Task: estimate the r2SCAN meta-GGA result for silver manganese indium telluride (AgMn₂InTe₄) (I4̄2m) (-1.5% biaxial strain in the (001) plane).
Answer: calculated smallest direct gap 1.635 eV